Computed values

bare AlN(10-10), ordered monolayer of the phosphonic acid C18H39O3P (R-PO(OH)2 → RPO3H* + H*, R = octadecyl, H* on a surface anion), 3.24 molecules per nm², 1 per cell / r²SCAN+rVV10 on rev-vdW-DF2 geometries (remark: this kind of calculation missed its lab check; such changes were mostly too negative; protons moved, so the layer isn't quite the equation's product) / ΔΦ (vacuum level shift, no band bending) 0.81 eV
amorphous oxide with a metal composition of In:Ga:Zn = 4:1:1, Zn atom (neighbours O at 1.98, 1.98, 2.03 and 2.05 Å; nearest metal Zn at 3.04 Å; 2.46 Å from the defect) at an O vacancy (charge +2; the missing O was bonded to 3 In and 2 Zn; nearest metals In at 2.3 Å, Zn at 2.5 Å, In at 2.5 Å, Zn at 2.5 Å and In at 2.6 Å) / HSE06 ΔSCF on r²SCAN geometries (remark: not checked against measurements; a learned potential made the glass; includes a lasting rearrangement of the glass; without the cell's charged background, about 0.2 eV higher per unit of positive charge) / Zn 2p core-level binding energy shift relative to the Zn average in the defect-free film 0.21 eV
Mg at the Σ3 (111)[1-10] symmetric tilt grain boundary in fcc Ir, substituting for Ir 2.2 Å from the boundary plane, one solute atom per 0.77 nm² / r2SCAN meta-GGA (remark: this method missed its lab check) / ΔE_seg (bulk Ir substitutional reference, negative = exothermic segregation) -0.15 eV
Si-substituted GaAlAs2 (P-4m2, 1.56% of As atoms replaced, dopant density 3.4×10²⁰ cm⁻³), ordered alloy, periodic array of neutral dopants, at the undoped r2SCAN lattice, no spin-orbit coupling / LAK on r²SCAN geometries (remark: not checked against measurements) / dopant-induced energy shift of the lowest-lying state split from the valence-band edge -0.318 eV / spectral weight of the lowest sublevel of the split valence band edge 11 % / change in energy with doping of the next-to-lowest level arising from valence band edge splitting 0.089 eV / spectral weight (SW) of the second lowest of the levels split from the top of the valence band 88 %
aqueous cleavage of the Si-O bond of Si(OH)3-OC2H5 (a cluster model of deposited SiO2) by water, 3 further explicit waters, in pure water, an alternative to the lowest path found, associative path / ωB97M-V/C-PCM//B3LYP-D4 (remark: this method missed its lab check) / overall free-energy barrier ΔG‡ (25 °C, largest climb from the reactants or any earlier minimum) 102.5 kJ/mol
rock-salt PbSe [No. 225], erbium on the lead site / r²SCAN+rVV10 / Bader charge of the Er atom in charge state +1 1.89 e
SiH4* → SiH3* + H* step on Co/Si-terminated CoSi(100) carrying 3.2 preadsorbed N,N'-dimethylacetamidinate (Me-amd) ligands per nm², 1.56 nm² cell, Me-amd: N,N'-dimethylacetamidinate / harmonic transition-state theory on optB88-vdW//rev-vdW-DF2 (remark: the same calculation in rev-vdW-DF2 missed its lab check on clean surfaces' barriers; the layer has a lower arrangement that the search missed) / log₁₀ of the reaction probability per gas-surface collision at 300 °C, without blocking by the layer -0.1
TiO2(101) (anatase, clean surface), Si atom (bonded to H and 3 N) of intact adsorbed SiH(NMe2)3, coverage 0.86 per nm² / HSE06 ΔSCF on r²SCAN+rVV10 geometries (remark: not checked against measurements; at best metastable, as a reacted form is lower) / core-level Si 2p3/2 binding-energy shift relative to Si bonded to H and 3 N in gaseous SiH(NMe2)3 1.13 eV
gas-phase ligand exchange Co(acac)2 + Si2H6 → CoH(acac) + CH3C(O)CHC(CH3)OSiH2SiH3, acac: acetylacetonate / PBE0-D3(BJ)//ωB97X-D3(BJ) (remark: not checked against measurements) / enthalpy of reaction at 298 K 159.3 kJ/mol
alpha-GeSe, silver interstitial defect, with chemical potentials relative to the elements of 0 eV for Ag / r²SCAN+rVV10 with HSE06 band edges (remark: a lower state may be missing; the defect may not keep this charge in a larger cell; not checked against measurements) / E_form at the VBM (q = +3) 1.06 eV
OH-terminated α-cristobalite SiO2(101) with 4.9 single Si-OH groups per nm², band of the antisymmetric Hf-Cl stretch of Cl bonded to Hf (one mode per cell) at the reacting site after the step Zn-O-H* + HfCl4 → Zn-O-HfCl3* + HCl (earlier: ZnMe2 binds at O-H and loses Me as CH4, then H2O replaces the grafted group's Me with OH, releasing CH4), 1.6 nm² cell / r²SCAN+rVV10 (remark: not checked against measurements; the product may have lower forms; less sure, as it couples to atoms that were held) / infrared intensity per cell for polarization perpendicular to the surface 69 km/mol
nitrogen on the oxygen site near the interface of a-Al2O3 on a-InGaZnO4, 2.6 Å into the amorphous Al2O3 from interface 2, at a site bonded to 2 Al, Fermi level at the VBM of amorphous InGaZnO4, against N2 molecules and O2 molecules / HSE06 hybrid DFT (remark: one site in one model; not converged with the cell's size; its depth differs with its charge; not checked against measurements) / defect formation energy in charge state +3 1.43 eV / defect formation energy in charge state +2 1.95 eV
gas-phase dissociative electron attachment e⁻ + La(iPr-fmd)3 → La(iPr-fmd)2⁻ + iPr-fmd, iPr-fmd: N,N'-diisopropylformamidinato / ωB97M-V//ωB97X-D3(BJ) (remark: not checked against measurements) / thermochemical onset at 0 K 4.94 eV
interstitial H at the coincidence interface of C54 TiSi2(001) with Si-terminated 3C-SiC(111), one solute atom per 0.59 nm², matched at 3:7 surface cells, rotated by 10.7°, SiC strained by 1.6% and 1%, with a the shortest axis and c the longest / r2SCAN meta-GGA (remark: this method missed its lab check; an idealized interface, with no sites tried inside the SiC) / change in ideal work of separation per segregant atom, Rice-Wang thermodynamic model, segregant on the TiSi2 fracture surface (negative if embrittling) -0.62 eV / segregation-induced change in W_sep per unit area (solute staying on the TiSi2 fracture surface) -0.17 J m-2
Ge(110), with one F on each top Ge atom, etch step (*Ge)(*GeF)GeF2 + H2O(g) → (*Ge)GeF2(OH) + *GeHF (H2O breaking the Ge-Ge chain bond; once the site has reacted with 1 F2), 1.36 nm² cell / HSE06-D3(BJ)//r²SCAN+rVV10 (remark: not checked against measurements) / energy change on adsorption of the intact reactant (negative if bound) -0.63 eV / reaction energy from separated reactants to product -0.31 eV
the reaction Mo(N(CH3)2)4* + H* → Mo(N(CH3)2)3* + HN(CH3)2* on Mo(321) precovered with 10.8 H per nm², 1.67 nm² cell / RPBE//rev-vdW-DF2 (remark: the clean surface was searched harder than the layer; only an estimate, as no saddle converged; the clean surface's cell may differ in width; the clean surface's value is doubtful) / ΔE_TS relative to the clean surface (gas-phase reference for both) 2.21 eV
monoclinic ZrO2 [No. 14], niobium on the zirconium site, charge 0, spin 1/2, about C1 symmetry, nucleus: Zr with 7 O at 2.05 to 2.28 Å, 3.43 Å from the atom with the most spin / DD-PBE0 on HSE06 geometries (remark: hardly checked against measurements for such a metal; the isotropic part is numerically unsure by about 3 MHz; the isotropic part lacks core polarization) / ⁹¹Zr isotropic hyperfine coupling constant -12.5 MHz
amorphous In-Ga-Zn oxide (In:Ga:Zn = 3:1:2), In atom (neighbours O at 2.13, 2.14 and 2.32 Å; H at 2.38 Å; nearest metal Zn at 2.97 Å; 2.38 Å from the defect) with the most spin in its sphere at an O vacancy holding one H (charge 0; as H on metal; the missing O was bonded to 2 In and 1 Ga; nearest metals Ga at 1.8 Å, In at 2.4 Å, In at 2.5 Å, Ga at 3.1 Å and Zn at 3.2 Å) / LAK on r²SCAN geometries (remark: a learned potential made the glass; it may ionize in a larger cell; this form is never the stable one in HSE06) / integrated s spin density within the atom's PAW sphere 0.229 electrons / p-projected spin density integrated over the atomic PAW sphere 0.072 electrons / d spin density integrated over the atom's PAW sphere -0.005 electrons
TaB2 [No. 191], silicon on the boron site / r2SCAN meta-GGA (remark: not checked against measurements; the ideal crystal is unstable in this method) / Si impurity formation energy, referenced to bulk Si and bulk B 3.70 eV
bare wurtzite ZnO(10-10), ordered monolayer of the sulfonic acid C8H18O3S (R-SO3H → RSO3* + H*, R = octyl, H* on a surface anion), 3.98 molecules per nm², 2 per cell / rev-vdW-DF2 (remark: this kind of calculation missed its lab check) / adlayer thickness from the outermost atom of the uncoated surface to that of the adsorbates, disregarding hydrogen 10.4 Å
amorphous oxide with a metal composition of In:Ga:Zn = 1:4:1, Ga atom (neighbours O at 1.88, 1.89, 2.02 and 2.06 Å; H at 1.66 Å; nearest metal Zn at 3.04 Å; 1.66 Å from the defect) at interstitial H (charge -1; as H on metal; nearest metals Ga at 1.7 Å, Ga at 1.8 Å, Ga at 2.6 Å, Zn at 2.7 Å and In at 3.1 Å) / HSE06 ΔSCF on r²SCAN geometries (remark: not checked against measurements; a learned potential made the glass; usually not the lowest form at this charge; without the cell's charged background, about 0.2 eV higher per unit of positive charge) / Ga 2p core-level binding energy shift relative to the Ga average in the defect-free film -0.03 eV
thermal ALD of Ru on Ru(10-11) from Ru(CH2CHCHCH2)(PhEt), then N2H4, doses: 10 Pa for 2 s then 100 Pa for 10 s, with 5 s purges, PhEt: ethylbenzene / a mean-field microkinetic model on rev-vdW-DF2 (worse than guessing on published processes) (remark: this model missed its lab check; the precursor already loosens a ligand as it lands; the model has no sink for the precursor's carbon, so any that stays limits growth; by-products leave only because the model's crowding weakens their binding; self-limited growth) / net growth per cycle (GPC) of Ru at 400 °C 0.87 atoms/nm²
[Au(C3H4N2)(H2O)3]³⁺(aq) + C3H4N2(aq) ⇌ [Au(C3H4N2)2(H2O)2]³⁺(aq) + H2O, ligand, in any protonation state: pyrazole / PBE0-D3(BJ)/SMD//B3LYP-D4 with no outer waters (remark: the same calculation in ωB97M-V/SMD missed its lab check; the method's mean absolute error on like measurements is 10.0 log units) / log10 of the association constant at 25 °C 15.5
gallium zinc oxide (amorphous, 1 Ga per 2 Zn), O atom (neighbours Zn at 1.84 Å (which has 3 O), Zn at 1.98 Å (4 O), Zn at 2.00 Å (4 O), Zn at 2.02 Å (4 O); 3.3 Å from the defect) at an O vacancy (charge +2; the missing O was bonded to 4 Zn; nearest metals Zn at 2.4 Å, Zn at 2.5 Å, Zn at 2.7 Å, Zn at 2.8 Å and Zn at 3.2 Å) / r²SCAN with half a core hole (remark: such values missed their lab check; a learned potential made the glass) / O K-edge XAS onset shift vs. the same atom in the defect-free structure -0.38 eV / O K-edge XANES centroid shift (same atom, with defect minus without) 0.31 eV
SiH3OCH(CH3)2 adsorbed on the (131) surface of C54-phase TiSi2 with mixed Si/Ti termination (lattice parameters a < b < c) / r²SCAN+rVV10//rev-vdW-DF2 (remark: the same calculation in rev-vdW-DF2 missed its lab check; some starts fell apart, so it may be short-lived) / binding energy to the surface (negative if bound) -2.02 eV / formation energy (gas-phase reference states: CH4, H2O, SiH4, H2) -0.35 eV
aqueous conversion of [Zr(C3H7NO2)(OH)4(H2O)] (distorted octahedral, singlet, ligand bound by 1 carboxyl O, protonated at amine N) to [Zr(C3H6NO2)(OH)3(H2O)2] (capped octahedral, singlet, ligand bound by 1 amine N and 1 carboxyl O), balanced by liquid water; ligand, in any protonation state: β-alaninate / LC-ωPBE-D3(BJ)/SMD//B3LYP-D4 with no outer waters (remark: not checked against measurements) / standard Gibbs energy difference (products − reactants) at 25 °C 16.4 kJ/mol
bromellite (BeO), palladium on the beryllium site / r2SCAN meta-GGA (remark: this charge state isn't settled) / nearest-neighbour Pd–O distance, charge state +2 1.94 Å / off-center displacement of Pd (charge state +2) 0.22 Å / nearest-neighbour Pd–O distance, charge state +1 1.96 Å / off-center displacement of Pd (charge state +1) 0.30 Å / nearest-neighbour Pd–O distance, charge state 0 2.01 Å / off-center displacement of Pd (charge state 0) 0.17 Å
reaction Ru(chd)(CO)3* → Ru(chd)(CO)2* + CO* on Al-terminated RuAl(100) precovered with 1.9 CH3CH(CH2)CH3 per nm², 1.61 nm² cell, chd: 1,3-cyclohexadiene / RPBE//rev-vdW-DF2 (remark: DFT didn't follow the whole path; the reactant is unbound in this method, so this means little) / activation barrier relative to the adsorbed reactant 0.73 eV
diffusion of the pair of substitutional W and a vacancy on Al sites in bulk Al3Sc / RPBE (remark: the same calculation in r2SCAN missed its lab check) / migration barrier E_m 2.18 eV
β-phase PbF2(111), reaction Pb(C2H5)* + F* + C2H6(g) → Pb(C2H5)2* + HF(g) at a top Pb atom (originally bonded to 7 F), 1.35 nm² cell / RPBE//r²SCAN+rVV10 (remark: not checked against measurements; a state may be metastable; includes a rearrangement of the surface; may include a rearrangement of the surface) / energy change on ligand uptake 1.80 eV
GaN, germanium on the gallium site adjacent to calcium on the gallium site, charge 0, atom: N with 1 Ge at 1.83 Å, 2 Ga at 1.93 Å and 1 Ca at 2.25 Å, 1.8 Å from the defect / HSE06 ΔSCF on r²SCAN geometries (remark: such values missed their lab check) / N 1s core-electron binding energy shift (ΔCEBE) relative to the pristine lattice -0.24 eV
4H-SiC, oxygen on the carbon site adjacent to magnesium on the silicon site, 4H polytype, charge -1, spin 1/2, on the hexagonal site of C and the quasi-cubic site of Si, about Cs symmetry, nucleus: Si with 3 C at 1.84 Å, with the most spin / DD-PBE0 on HSE06 geometries (remark: the isotropic part lacks core polarization) / ²⁹Si a_iso -94.9 MHz / anisotropic ²⁹Si hyperfine constant b (A∥ = a + 2b) -50.5 MHz